Relaxed structures from a DFT study of Pd on Al's site in GaAl7N8 (Cm)

They can include metastable forms and reference structures, such as a clean host or a free molecule. Learned potentials proposed many of the starting structures, and made any amorphous part.

A periodic cell (Al55Ga8N64Pd, charge -2, atomic moments summing to 0.9 μB), relaxed in r2SCAN:
128
Lattice="-10.0192 -6.2314 0.0014 10.0192 -6.2314 -0.0014 -0.0004 -6.2314 10.7936" pbc="T T T"
Ga -0.01 -12.463 0.016
Al 0.009 -9.352 0.008
Ga 4.986 -9.359 0.006
Al -5 -6.231 0.006
Ga 0.014 -6.231 0.003
N 3.097 -6.232 0
Al 4.998 -6.231 0.003
Al 0.007 -3.112 0.008
Ga 4.986 -3.103 0.005
Al -2.519 -10.896 0.908
N 0.608 -10.873 0.923
Al 2.515 -10.903 0.909
Al -7.505 -7.794 0.9
N -4.352 -7.752 0.898
Al -2.479 -7.792 0.902
N 0.621 -7.824 0.927
Al 2.524 -7.795 0.921
N 5.608 -7.76 0.919
Al 7.501 -7.798 0.907
N -4.355 -4.71 0.901
Al -2.482 -4.671 0.903
Al 2.523 -4.668 0.921
N 5.608 -4.702 0.919
N 0.621 -4.639 0.927
N 0.608 -1.59 0.923
N 3.23 -10.663 2.544
N -6.78 -8.047 2.527
Al -5.008 -10.904 2.714
N -1.927 -10.871 2.682
Al -0.01 -10.898 2.71
Al -4.995 -7.804 2.683
N -1.89 -7.788 2.701
Al 0.009 -7.789 2.707
N 3.113 -7.754 2.717
Al 5.012 -7.79 2.713
N 8.092 -7.825 2.681
Al 10.01 -7.794 2.71
Al -5.003 -4.661 2.686
N -1.891 -4.677 2.701
Al 0.008 -4.675 2.706
N 3.112 -4.709 2.717
Al -2.418 -12.464 3.604
N 0.227 -12.461 3.63
Pd 2.387 -12.51 3.623
N -4.392 -9.355 3.615
Al 2.531 -9.365 3.586
Al 7.507 -9.353 3.596
Al -7.491 -9.327 3.587
Al -2.511 -9.343 3.597
N 0.621 -9.337 3.562
N 5.626 -9.34 3.614
N -4.376 -6.232 3.558
Al -2.489 -6.232 3.599
N 0.59 -6.232 3.605
Al 2.498 -6.231 3.6
N 5.667 -6.231 3.559
N 0.618 -3.128 3.561
Ga 0 -15.57 5.392
Ga -4.997 -12.462 5.386
Al -0.026 -12.462 5.428
Ga 4.989 -12.461 5.395
N -6.91 -9.359 5.406
N -1.952 -9.35 5.402
Ga 0 -9.354 5.392
Al 5.012 -9.355 5.397
Al -5.007 -9.338 5.398
N 3.108 -9.334 5.406
N 8.067 -9.344 5.4
N -1.897 -6.231 5.405
Al 0.007 -6.231 5.401
N 3.06 -6.231 5.4
N -1.95 -12.463 5.453
N 3.122 -12.456 5.66
Al -2.519 -14.023 6.316
N 0.595 -13.995 6.343
Al 2.494 -14.026 6.296
Al -7.508 -10.904 6.3
N -4.409 -10.866 6.329
Al -2.519 -10.903 6.316
N 0.596 -10.929 6.342
Al 2.494 -10.894 6.303
N 5.642 -10.864 6.328
Al 7.519 -10.905 6.302
N -4.378 -7.828 6.328
Al -2.501 -7.789 6.303
N 0.613 -7.756 6.325
Al 2.51 -7.788 6.298
N 5.611 -7.827 6.327
N 0.613 -4.706 6.325
N -1.907 -14.02 8.11
Al -0.007 -14.022 8.109
N 3.101 -14.046 8.113
Al 4.994 -14.023 8.091
N -6.914 -10.905 8.095
Al -5.015 -10.899 8.102
N -1.908 -10.906 8.11
Al -0.008 -10.904 8.108
N 3.102 -10.879 8.116
Al 4.995 -10.902 8.091
N 8.118 -10.91 8.101
N -1.902 -7.784 8.102
Al -0.003 -7.785 8.1
N 3.105 -7.788 8.094
Al 5.005 -7.794 8.101
Al -0.002 -4.677 8.1
Al -2.496 -15.58 9
N 0.581 -15.584 8.996
Al 2.487 -15.581 8.983
Al -7.503 -12.462 8.994
N -4.42 -12.462 8.99
Al -2.518 -12.463 8.996
N 0.625 -12.463 8.958
Al 2.528 -12.463 8.981
N 5.592 -12.463 8.994
Al 7.496 -12.463 8.99
N 5.632 -9.35 8.957
N -4.389 -9.343 8.959
Al -2.497 -9.346 9
N 0.58 -9.342 8.996
Al 2.486 -9.344 8.982
N 0.617 -6.231 8.962
N -1.898 -15.583 10.792
N 3.039 -15.567 10.755
N -6.906 -12.463 10.777
N -1.936 -12.462 10.787
N 8.047 -12.463 10.791
N 3.039 -9.362 10.751
N -1.899 -9.344 10.792

A periodic cell (Al27Ga4N32Pd, charge +3), relaxed in HSE06:
64
Lattice="-5.0094 -6.2314 -5.3961 5.0094 -6.2314 5.3961 -5.0098 -6.2314 5.3975" pbc="T T T"
Al -5.029 -7.865 -2.749
Al -7.517 -9.353 -1.808
N -4.399 -9.357 -1.842
Al -2.535 -9.429 -1.758
N -4.414 -6.232 -1.81
Pd -2.467 -6.232 -1.823
Ga -5.026 -9.354 -0.008
N -1.905 -9.359 -0.003
N -6.967 -9.35 -0.004
N -1.939 -6.232 0.003
N -1.905 -3.106 -0.003
Al -7.557 -10.916 0.803
N -4.403 -10.935 0.908
Al -2.502 -10.921 0.894
N 0.6 -10.878 0.901
Al -2.542 -7.878 0.932
N -4.405 -7.77 0.913
N 0.605 -7.821 0.91
Al -2.542 -4.587 0.933
N 0.605 -4.643 0.91
N 0.6 -1.586 0.901
Al -0.02 -10.831 2.648
N -6.896 -14.051 2.678
Al -4.904 -14.031 2.688
N -1.896 -14.02 2.699
N -6.896 -10.876 2.679
Al -4.903 -10.897 2.688
N -1.896 -10.907 2.699
Al -5.007 -7.785 2.702
N -1.902 -7.789 2.682
Al -0.003 -7.775 2.691
N -1.902 -4.676 2.683
Al -0.003 -4.69 2.691
N -4.415 -15.581 3.586
N -4.395 -12.464 3.554
Al -2.479 -12.464 3.593
N -4.415 -9.347 3.586
Al -2.508 -9.343 3.588
N 0.611 -9.339 3.554
Al 2.475 -9.266 3.639
N -4.391 -6.232 3.551
Al -2.501 -6.233 3.572
N 0.591 -6.232 3.585
Al 2.486 -6.232 3.585
Al -5.007 -15.575 5.381
Ga -4.911 -12.464 5.399
N -1.901 -12.464 5.391
Al -5.007 -9.353 5.381
N -1.958 -9.346 5.392
Ga -0.017 -9.342 5.388
N -1.906 -6.232 5.382
Al 0.008 -6.233 5.381
N 3.045 -6.232 5.38
Ga 4.984 -6.232 5.369
Al -0.02 -12.463 5.476
Al -2.548 -7.78 6.199
Al -2.505 -14.027 6.294
Al -2.505 -10.9 6.294
N 0.605 -10.925 6.309
N 0.606 -7.762 6.305
Al 2.508 -7.774 6.29
N -1.898 -14.024 8.082
N -1.899 -10.903 8.081
Al 0.002 -10.911 8.099

A periodic cell (Al27Ga4N32Pd, charge +2, net moment 1 μB), relaxed in HSE06:
64
Lattice="-5.0094 -6.2314 -5.3961 5.0094 -6.2314 5.3961 -5.0098 -6.2314 5.3975" pbc="T T T"
Al -5.016 -7.837 -2.728
Al -2.518 -9.394 -1.768
N -4.39 -9.344 -1.832
N -4.414 -6.23 -1.784
Pd -2.436 -6.23 -1.772
N -6.965 -9.342 0
Ga -5.022 -9.35 0.001
N -1.904 -9.342 0.005
N -1.904 -3.118 0.005
N -1.946 -6.23 0.154
Al -7.546 -10.914 0.82
N -4.389 -10.933 0.912
Al -2.494 -10.913 0.897
N 0.601 -10.876 0.908
N -4.407 -7.771 0.932
N 0.614 -7.821 0.926
N 0.614 -4.639 0.926
N 0.601 -1.584 0.908
Al -2.535 -7.856 0.963
Al -2.535 -4.604 0.963
N -6.892 -14.057 2.628
N -6.892 -10.866 2.627
Al -4.935 -14.027 2.684
N -1.895 -14.012 2.705
Al -4.935 -10.897 2.684
N -1.895 -10.911 2.705
Al -0.006 -10.854 2.668
Al -5.007 -7.787 2.716
N -1.897 -7.803 2.719
Al 0.002 -7.785 2.706
N -1.897 -4.657 2.719
Al 0.002 -4.676 2.706
N -4.418 -15.57 3.597
Al -2.509 -15.57 3.601
N -4.422 -12.462 3.573
Al -2.493 -12.461 3.606
N -4.418 -9.353 3.597
Al -2.509 -9.353 3.601
N 0.62 -9.347 3.564
Al 2.492 -9.297 3.628
N -4.387 -6.23 3.558
Al -2.493 -6.23 3.583
N 0.591 -6.23 3.592
Al 2.488 -6.23 3.595
Al -5.006 -15.569 5.396
Ga -4.959 -12.462 5.434
N -1.898 -12.462 5.402
Al -5.006 -9.355 5.395
N -1.956 -9.35 5.396
Ga -0.012 -9.342 5.397
N -1.9 -6.23 5.382
Al 0.011 -6.23 5.389
N 3.052 -6.23 5.387
Ga 4.991 -6.23 5.379
Al -0.005 -12.462 5.473
Al -2.536 -7.778 6.217
Al -2.499 -14.023 6.307
Al -2.499 -10.9 6.306
N 0.602 -10.92 6.328
N 0.62 -7.758 6.308
Al 2.515 -7.779 6.294
N -1.897 -14.021 8.098
N -1.897 -10.902 8.097
Al 0.002 -10.904 8.112

A periodic cell (Al27Ga4N32Pd, charge +1, net moment 2 μB), relaxed in HSE06:
64
Lattice="-5.0094 -6.2314 -5.3961 5.0094 -6.2314 5.3961 -5.0098 -6.2314 5.3975" pbc="T T T"
Al -5.009 -7.829 -2.715
N -4.388 -9.351 -1.831
Al -2.504 -9.395 -1.784
N -4.446 -6.23 -1.78
Pd -2.46 -6.23 -1.786
N -6.91 -12.462 0.001
Al -5 -12.462 0.001
N -6.964 -9.332 -0.012
Ga -5.021 -9.349 0
N -1.901 -9.348 0.006
Ga 0.024 -6.23 0.026
N -1.901 -3.112 0.006
N -1.951 -6.23 0.159
Al -7.528 -10.897 0.851
N -4.385 -10.932 0.913
Al -2.493 -10.91 0.9
N 0.607 -10.875 0.915
N -4.408 -7.769 0.932
Al -2.527 -7.841 0.947
N 0.614 -7.819 0.924
Al -2.527 -4.62 0.947
N 0.614 -4.641 0.925
N 0.607 -1.585 0.915
N -6.876 -14.16 2.614
N -6.876 -10.763 2.614
Al -4.971 -14.043 2.683
N -1.895 -14.012 2.703
Al -4.971 -10.88 2.683
N -1.895 -10.911 2.703
Al 0.001 -10.862 2.682
Al -5.009 -7.784 2.716
N -1.897 -7.801 2.717
Al 0.001 -7.785 2.705
N -1.897 -4.659 2.717
Al 0.001 -4.675 2.705
N -4.409 -15.578 3.6
Al -2.507 -15.57 3.596
N -4.437 -12.462 3.561
Al -2.504 -12.461 3.601
Al -2.507 -9.353 3.597
N -4.409 -9.345 3.6
N 0.621 -9.341 3.566
Al 2.506 -9.296 3.613
N -4.381 -6.23 3.563
Al -2.487 -6.23 3.593
N 0.588 -6.23 3.596
Al 2.49 -6.23 3.596
Al -5.004 -15.572 5.397
N -1.907 -12.462 5.398
Al -5.004 -9.351 5.397
N -1.955 -9.36 5.385
Ga -0.011 -9.343 5.396
N 3.057 -6.23 5.392
Ga 5 -6.23 5.387
Al -0.009 -12.461 5.459
Al -2.519 -7.795 6.247
Al -2.499 -14.019 6.309
Al -2.499 -10.904 6.309
N 0.602 -10.923 6.328
N 0.624 -7.759 6.309
Al 2.516 -7.782 6.296
N -1.898 -13.999 8.1
N -1.897 -10.924 8.1
Al 0 -10.907 8.112

A periodic cell (Al27Ga4N32Pd, net moment 3 μB), relaxed in HSE06:
64
Lattice="-5.0094 -6.2314 -5.3961 5.0094 -6.2314 5.3961 -5.0098 -6.2314 5.3975" pbc="T T T"
Al -5.036 -7.81 -2.706
Al -2.493 -9.375 -1.793
N -4.386 -9.343 -1.835
N -4.617 -6.23 -1.794
Pd -2.52 -6.23 -1.812
N -6.912 -12.461 0.005
Al -5.004 -12.462 0.002
N -6.961 -9.33 -0.012
Ga -5.016 -9.343 -0.002
N -1.9 -9.345 0.004
N -1.9 -3.115 0.004
N -1.893 -6.23 0.167
Al -7.516 -10.893 0.877
N -4.386 -10.932 0.906
Al -2.501 -10.902 0.896
N 0.61 -10.874 0.921
N -4.4 -7.76 0.928
Al -2.507 -7.814 0.935
N 0.621 -7.828 0.929
Al -2.507 -4.647 0.935
N 0.621 -4.632 0.93
N 0.61 -1.586 0.921
N -6.842 -14.165 2.616
N -6.842 -10.758 2.616
Al -4.967 -14.032 2.692
N -1.923 -14.034 2.69
Al -4.967 -10.891 2.692
N -1.923 -10.889 2.69
Al -0.026 -10.882 2.69
Al -5.006 -7.784 2.711
N -1.895 -7.799 2.722
Al 0.003 -7.79 2.704
N -1.895 -4.661 2.722
Al 0.003 -4.67 2.704
N -4.407 -15.586 3.605
Al -2.513 -15.576 3.597
N -4.388 -12.462 3.562
Al -2.472 -12.461 3.599
N -4.407 -9.337 3.606
Al -2.513 -9.347 3.597
N 0.624 -9.348 3.561
Al 2.517 -9.316 3.603
N -4.379 -6.23 3.565
Al -2.484 -6.23 3.597
N 0.59 -6.23 3.596
Al 2.494 -6.23 3.597
Al -5.002 -15.575 5.4
Ga -4.978 -12.462 5.412
N -1.927 -12.462 5.419
Al -0.026 -12.462 5.43
N -1.951 -9.361 5.384
Al -5.002 -9.348 5.4
Ga -0.006 -9.348 5.394
N 3.06 -6.23 5.394
Ga 5.008 -6.23 5.395
Al -2.501 -14.021 6.314
Al -2.502 -10.903 6.314
N 0.609 -10.932 6.324
Al -2.507 -7.798 6.273
N 0.623 -7.76 6.302
Al 2.508 -7.789 6.292
N -1.895 -13.998 8.105
N -1.895 -10.925 8.106
Al 0.004 -10.907 8.107

A periodic cell (Al27Ga4N32Pd, charge -1, net moment 2 μB), relaxed in HSE06:
64
Lattice="-5.0094 -6.2314 -5.3961 5.0094 -6.2314 5.3961 -5.0098 -6.2314 5.3975" pbc="T T T"
Al -5.021 -7.791 -2.701
N -4.38 -9.337 -1.837
Al -2.481 -9.348 -1.814
N -4.641 -6.229 -1.779
Pd -2.504 -6.248 -1.783
Al -2.483 -3.119 -1.804
N -6.962 -9.325 -0.016
Ga -5.017 -9.341 -0.005
N -1.9 -9.337 0
Ga -0.007 -6.227 0.025
N -1.899 -3.117 0.004
N -1.895 -6.218 0.283
Al -7.511 -10.901 0.884
N -4.378 -10.934 0.895
Al -2.496 -10.897 0.888
N 0.608 -10.872 0.915
N -4.406 -7.764 0.937
Al -2.506 -7.799 0.946
N 0.623 -7.83 0.932
N 0.626 -4.627 0.932
N 0.606 -1.587 0.913
Al -2.509 -4.649 0.95
N -6.823 -14.2 2.55
N -6.83 -10.748 2.577
Al -4.986 -14.03 2.678
N -1.921 -14.031 2.684
Al -4.985 -10.898 2.683
N -1.922 -10.892 2.68
Al -0.013 -10.9 2.697
Al -5.012 -7.789 2.714
N -1.896 -7.817 2.74
Al -0.001 -7.797 2.704
Al -0.001 -4.662 2.703
N -1.896 -4.638 2.745
N -4.408 -15.581 3.607
Al -2.516 -15.562 3.602
N -4.39 -12.464 3.566
Al -2.466 -12.461 3.602
Al -2.518 -9.36 3.593
N 0.628 -9.352 3.559
N -4.41 -9.342 3.604
N -4.378 -6.23 3.56
Al -2.478 -6.228 3.586
N 0.587 -6.23 3.589
Al 2.491 -6.233 3.596
Al -5.004 -15.57 5.4
N -1.93 -12.462 5.428
Al -0.017 -12.458 5.426
Al -5.004 -9.352 5.399
N -1.954 -9.371 5.367
Ga -0.01 -9.347 5.391
Ga -5.006 -6.229 5.394
N -1.9 -6.231 5.384
Al 0.004 -6.229 5.392
N 3.065 -6.228 5.39
Al -2.502 -14.021 6.319
Al -2.5 -10.901 6.316
N 0.601 -10.922 6.335
Al -2.503 -7.798 6.269
N 0.635 -7.755 6.289
Al 2.515 -7.79 6.287
N -1.899 -14.001 8.113
N -1.899 -10.931 8.112
Al -0.003 -10.901 8.111

A periodic cell (Al27Ga4N32Pd, charge -2, net moment 1 μB), relaxed in HSE06:
64
Lattice="-5.0094 -6.2314 -5.3961 5.0094 -6.2314 5.3961 -5.0098 -6.2314 5.3975" pbc="T T T"
Ga -4.995 -6.23 -5.38
Al -5.037 -7.796 -2.694
Pd -2.739 -6.238 -1.956
N -4.373 -9.338 -1.827
Al -2.463 -9.321 -1.798
N -4.911 -6.227 -1.753
Al -2.464 -3.14 -1.798
Al -5 -12.461 0.006
N -1.936 -12.461 0.01
N -6.958 -9.331 -0.002
Ga -5.014 -9.343 0.01
N -1.894 -9.338 0.01
Al 0.01 -9.337 0.012
N -1.893 -3.123 0.011
Al 0.01 -3.123 0.012
N -1.861 -6.231 0.245
Al -7.499 -10.915 0.934
N -4.368 -10.938 0.898
Al -2.495 -10.89 0.896
N 0.61 -10.866 0.924
Al -2.485 -7.776 0.93
N 0.627 -7.837 0.945
Al -2.485 -4.685 0.93
N 0.628 -4.623 0.945
N 0.61 -1.594 0.923
N -4.396 -7.765 0.953
N -6.763 -14.196 2.592
N -6.77 -10.733 2.594
N -1.934 -14.074 2.675
Al -4.949 -14.008 2.709
Al -4.953 -10.916 2.709
Al -0.028 -10.892 2.702
N -1.936 -10.848 2.674
Al -5.006 -7.795 2.728
N -1.891 -7.809 2.747
Al 0.003 -7.796 2.71
N -1.89 -4.651 2.747
Al 0.003 -4.664 2.71
N -4.395 -15.589 3.625
Al -2.513 -15.579 3.612
N -4.297 -12.461 3.577
Al -2.334 -12.461 3.62
N 0.636 -9.352 3.57
N -4.397 -9.335 3.624
Al -2.514 -9.344 3.612
N -4.375 -6.23 3.573
Al -2.473 -6.23 3.599
N 0.596 -6.23 3.599
Al 2.501 -6.23 3.61
Ga -5.01 -12.462 5.394
N -1.949 -9.361 5.393
Ga -0.005 -9.348 5.407
N -1.892 -6.23 5.393
N -1.945 -12.461 5.497
Al -0.034 -12.46 5.459
Al -2.506 -14.029 6.341
Al -2.506 -10.894 6.341
N 0.613 -10.926 6.35
Al -2.489 -7.776 6.331
N 0.643 -7.753 6.293
Al 2.515 -7.802 6.292
N -1.893 -14.001 8.136
N -1.893 -10.923 8.136
Al 0.004 -10.896 8.125

A periodic cell (Al27Ga4N32Pd, charge -3), relaxed in HSE06:
64
Lattice="-5.0094 -6.2314 -5.3961 5.0094 -6.2314 5.3961 -5.0098 -6.2314 5.3975" pbc="T T T"
Ga -4.994 -6.23 -5.376
Al -4.971 -7.78 -2.675
Pd -2.871 -6.333 -1.923
N -4.389 -9.368 -1.822
Al -7.508 -9.347 -1.79
Al -2.479 -9.286 -1.795
Al -2.472 -3.16 -1.798
Al -5.001 -12.463 0.007
N -1.934 -12.459 0.012
N -6.961 -9.332 -0.004
Ga -5.021 -9.347 0.013
N -1.888 -9.338 0.009
N -1.892 -3.122 0.009
N -1.838 -6.225 0.236
N -4.366 -10.941 0.895
Al -2.493 -10.884 0.896
N 0.612 -10.863 0.919
Al -2.491 -7.765 0.895
N 0.63 -7.839 0.944
Al -2.488 -4.689 0.907
N 0.63 -4.622 0.943
N 0.608 -1.6 0.909
Al -7.496 -10.922 0.959
N -4.402 -7.768 0.961
N -6.722 -14.255 2.564
N -6.756 -10.693 2.587
N -1.912 -14.091 2.664
Al -4.936 -14.007 2.708
Al -4.961 -10.919 2.711
Al 0 -10.886 2.71
N -1.93 -10.822 2.657
Al -5.017 -7.8 2.734
N -1.9 -7.8 2.733
Al -0.007 -7.79 2.704
N -1.898 -4.658 2.737
Al -0.007 -4.672 2.703
N -4.378 -15.59 3.629
N -4.264 -12.46 3.57
Al -2.243 -12.457 3.618
N -4.392 -9.334 3.625
Al -2.513 -9.338 3.603
N 0.627 -9.331 3.573
N -4.381 -6.228 3.573
Al -2.479 -6.229 3.595
N 0.591 -6.232 3.598
Al 2.497 -6.227 3.614
N -0.039 -12.436 3.652
Al -4.996 -15.567 5.406
Ga -4.993 -12.461 5.376
Al -5 -9.357 5.405
N -1.952 -9.358 5.385
Ga -0.012 -9.342 5.41
N -1.891 -6.23 5.389
N -1.947 -12.46 5.527
Al -0.022 -12.457 5.461
N 0.656 -7.75 6.288
Al 2.529 -7.804 6.297
Al -2.503 -14.032 6.352
Al -2.502 -10.887 6.352
N 0.611 -10.919 6.358
Al -2.491 -7.768 6.352
Al -0.007 -10.886 8.131
N -1.901 -13.996 8.151
N -1.902 -10.921 8.151

A periodic cell (Al27Ga4N32Pd, charge +3), relaxed in DD-RSH-CAM with forces of up to 0.11 eV/Å left:
64
Lattice="-5.0094 -6.2314 -5.3961 5.0094 -6.2314 5.3961 -5.0098 -6.2314 5.3975" pbc="T T T"
Al -5.027 -7.871 -2.752
Al -7.517 -9.352 -1.806
N -4.399 -9.36 -1.844
Al -2.538 -9.43 -1.756
N -4.41 -6.233 -1.811
Pd -2.472 -6.233 -1.819
N -6.968 -9.353 -0.004
Ga -5.026 -9.357 -0.007
N -1.907 -9.36 -0.003
N -1.94 -6.232 -0.001
N -1.906 -3.105 -0.003
Al -7.561 -10.918 0.799
N -4.401 -10.937 0.911
Al -2.502 -10.924 0.895
N 0.6 -10.874 0.899
Al -2.546 -7.881 0.931
N -4.406 -7.77 0.915
N 0.606 -7.822 0.911
Al -2.546 -4.584 0.932
N 0.606 -4.643 0.911
N 0.599 -1.59 0.899
Al -0.017 -10.825 2.644
N -6.898 -14.043 2.68
Al -4.899 -14.026 2.689
N -1.892 -14.021 2.699
N -6.897 -10.884 2.682
Al -4.898 -10.901 2.688
N -1.891 -10.907 2.699
Al -5.008 -7.786 2.704
N -1.903 -7.79 2.679
Al -0.004 -7.774 2.689
N -1.903 -4.675 2.68
Al -0.004 -4.691 2.689
N -4.392 -6.232 3.548
N -4.415 -15.578 3.584
N -4.387 -12.464 3.552
Al -2.471 -12.464 3.594
N -4.415 -9.35 3.584
Al -2.508 -9.344 3.589
N 0.611 -9.336 3.553
Al 2.472 -9.266 3.641
Al -2.503 -6.233 3.567
N 0.589 -6.232 3.585
Al 2.485 -6.232 3.586
Al -5.006 -15.571 5.38
Ga -4.902 -12.464 5.396
N -1.899 -12.464 5.396
Al -5.006 -9.356 5.38
N -1.959 -9.344 5.392
Ga -0.017 -9.34 5.388
N -1.909 -6.232 5.378
Al 0.008 -6.233 5.383
N 3.044 -6.232 5.379
Ga 4.984 -6.232 5.369
Al -0.018 -12.463 5.484
Al -2.552 -7.778 6.194
Al -2.505 -14.032 6.297
Al -2.505 -10.896 6.296
N 0.604 -10.925 6.312
N 0.608 -7.76 6.308
Al 2.507 -7.772 6.29
N -1.899 -14.026 8.084
N -1.9 -10.9 8.084
Al 0.001 -10.91 8.1

A periodic cell (Al27Ga4N32Pd, charge +2, net moment 1 μB), relaxed in DD-RSH-CAM with forces of up to 0.14 eV/Å left:
64
Lattice="-5.0094 -6.2314 -5.3961 5.0094 -6.2314 5.3961 -5.0098 -6.2314 5.3975" pbc="T T T"
Al -5.016 -7.842 -2.734
Al -2.521 -9.398 -1.766
N -4.39 -9.345 -1.834
N -4.409 -6.23 -1.799
Pd -2.442 -6.23 -1.782
Ga -5.021 -9.351 0.001
N -6.966 -9.344 0.001
N -1.906 -9.343 0.005
N -1.905 -3.117 0.006
Al -5.009 -6.23 0.075
N -1.931 -6.23 0.174
Al -7.549 -10.914 0.819
N -4.391 -10.936 0.916
Al -2.497 -10.914 0.898
N 0.6 -10.873 0.905
N -4.405 -7.77 0.932
N 0.619 -7.824 0.928
N 0.619 -4.636 0.929
N 0.6 -1.587 0.905
Al -2.534 -7.856 0.965
Al -2.534 -4.605 0.964
N -6.901 -14.051 2.632
N -6.9 -10.872 2.631
Al -4.935 -14.024 2.686
N -1.894 -14.013 2.705
Al -4.935 -10.899 2.686
N -1.894 -10.91 2.704
Al -0.006 -10.849 2.662
Al -5.007 -7.787 2.714
N -1.898 -7.804 2.72
Al 0.001 -7.785 2.705
N -1.898 -4.656 2.719
Al 0.001 -4.676 2.705
N -4.419 -15.569 3.595
Al -2.51 -15.57 3.603
N -4.421 -12.462 3.572
Al -2.49 -12.461 3.604
N -4.419 -9.354 3.595
Al -2.51 -9.353 3.603
N 0.62 -9.347 3.562
Al 2.488 -9.294 3.631
N -4.387 -6.23 3.555
Al -2.494 -6.23 3.582
N 0.59 -6.23 3.591
Al 2.487 -6.23 3.595
Al -5.006 -15.567 5.395
Ga -4.949 -12.462 5.438
N -1.894 -12.462 5.401
Al -5.006 -9.357 5.395
N -1.956 -9.347 5.398
Ga -0.011 -9.341 5.397
N -1.903 -6.23 5.382
Al 0.01 -6.23 5.39
N 3.049 -6.23 5.388
Ga 4.99 -6.23 5.378
Al -2.54 -7.777 6.216
Al -2.497 -14.026 6.308
Al -2.497 -10.897 6.308
N 0.604 -10.922 6.328
N 0.618 -7.756 6.312
Al 2.513 -7.777 6.295
N -1.897 -14.022 8.099
N -1.897 -10.901 8.099
Al 0.002 -10.905 8.111

A periodic cell (Al27Ga4N32Pd, charge +1, net moment 2 μB), relaxed in DD-RSH-CAM:
64
Lattice="-5.0094 -6.2314 -5.3961 5.0094 -6.2314 5.3961 -5.0098 -6.2314 5.3975" pbc="T T T"
Al -5.01 -7.834 -2.717
N -4.387 -9.351 -1.833
Al -2.503 -9.397 -1.784
N -4.447 -6.23 -1.781
Pd -2.474 -6.23 -1.785
N -6.912 -12.461 0.002
Al -5 -12.462 0.002
N -6.965 -9.332 -0.012
Ga -5.019 -9.349 0
N -1.902 -9.348 0.006
N -1.902 -3.113 0.006
N -1.952 -6.23 0.159
Al -7.529 -10.894 0.85
N -4.385 -10.934 0.914
Al -2.494 -10.911 0.899
N 0.608 -10.873 0.915
N -4.407 -7.767 0.933
Al -2.526 -7.838 0.948
N 0.615 -7.821 0.926
Al -2.526 -4.622 0.948
N 0.615 -4.639 0.926
N 0.608 -1.587 0.915
N -6.875 -14.163 2.613
N -6.876 -10.76 2.612
Al -4.97 -14.042 2.683
N -1.894 -14.013 2.703
Al -4.97 -10.881 2.683
N -1.895 -10.91 2.702
Al 0 -10.858 2.679
Al -5.009 -7.784 2.716
N -1.897 -7.801 2.718
Al 0.001 -7.785 2.705
N -1.896 -4.659 2.718
Al 0.001 -4.675 2.705
N -4.409 -15.578 3.6
Al -2.508 -15.57 3.597
N -4.436 -12.462 3.558
Al -2.502 -12.461 3.6
Al -2.507 -9.353 3.597
N -4.409 -9.345 3.6
N 0.623 -9.34 3.564
Al 2.506 -9.295 3.612
N -4.38 -6.23 3.561
Al -2.487 -6.23 3.593
N 0.587 -6.23 3.596
Al 2.49 -6.23 3.596
Al -5.003 -15.571 5.397
Ga -4.984 -12.462 5.423
N -1.907 -12.462 5.399
Al -5.003 -9.352 5.397
N -1.956 -9.36 5.384
Ga -0.009 -9.343 5.396
N 3.056 -6.23 5.392
Ga 5.002 -6.23 5.387
Al -0.009 -12.461 5.463
Al -2.519 -7.797 6.247
Al -2.5 -14.021 6.309
Al -2.5 -10.902 6.309
N 0.603 -10.925 6.33
N 0.625 -7.758 6.31
Al 2.515 -7.781 6.296
N -1.897 -13.998 8.1
N -1.897 -10.925 8.1
Al 0.001 -10.908 8.112

A periodic cell (Al27Ga4N32Pd, net moment 3 μB), relaxed in DD-RSH-CAM:
64
Lattice="-5.0094 -6.2314 -5.3961 5.0094 -6.2314 5.3961 -5.0098 -6.2314 5.3975" pbc="T T T"
Al -5.037 -7.809 -2.706
Al -2.492 -9.377 -1.796
N -4.385 -9.342 -1.838
N -4.613 -6.23 -1.794
Pd -2.514 -6.23 -1.809
N -6.913 -12.461 0.007
Al -5.003 -12.462 0.003
N -6.961 -9.329 -0.013
Ga -5.013 -9.343 -0.003
N -1.901 -9.344 0.004
N -1.901 -3.116 0.004
N -1.894 -6.23 0.171
Al -7.516 -10.89 0.877
N -4.386 -10.933 0.906
Al -2.502 -10.903 0.896
N 0.611 -10.872 0.922
N -4.4 -7.758 0.929
Al -2.507 -7.812 0.938
N 0.622 -7.83 0.931
Al -2.507 -4.649 0.938
N 0.622 -4.63 0.931
N 0.611 -1.588 0.923
N -6.842 -14.166 2.615
N -6.842 -10.757 2.615
Al -4.968 -14.034 2.691
N -1.924 -14.034 2.69
Al -4.968 -10.889 2.69
N -1.924 -10.889 2.69
Al -0.028 -10.883 2.69
Al -5.005 -7.783 2.711
N -1.894 -7.8 2.724
Al 0.004 -7.791 2.704
N -1.895 -4.66 2.724
Al 0.003 -4.669 2.704
N -4.407 -15.587 3.605
Al -2.514 -15.575 3.598
N -4.393 -12.462 3.559
Al -2.475 -12.461 3.597
N -4.407 -9.336 3.605
Al -2.514 -9.348 3.598
N 0.625 -9.349 3.558
Al 2.518 -9.315 3.6
N -4.378 -6.23 3.563
Al -2.483 -6.23 3.597
N 0.589 -6.23 3.596
Al 2.494 -6.23 3.597
Al -5.002 -15.574 5.401
Ga -4.977 -12.462 5.414
N -1.929 -12.462 5.417
Al -0.028 -12.461 5.428
N -1.952 -9.362 5.383
Al -5.002 -9.349 5.401
Ga -0.004 -9.349 5.393
Ga -5.009 -6.23 5.397
N 3.059 -6.23 5.394
Al -2.503 -14.021 6.313
Al -2.503 -10.902 6.313
N 0.61 -10.934 6.325
Al -2.507 -7.802 6.273
N 0.624 -7.758 6.303
Al 2.507 -7.788 6.292
N -1.895 -13.997 8.105
N -1.895 -10.926 8.105
Al 0.004 -10.909 8.107
